Computed values

Q: What does PET-OMat-S (machine-learned potential) give for Cd2MgSSe2 (space group P3m1)?
A: The average volume per atom is 28 Å^3/atom.

Task: estimate the DFT-HSE06 result for Ba$_{5}$La (space group P4/mmm) (remark: doubtful: it relaxed to a cell whose proportions differ from the given one's by over 8%).
Answer: calculated bandgap energy 0.0 eV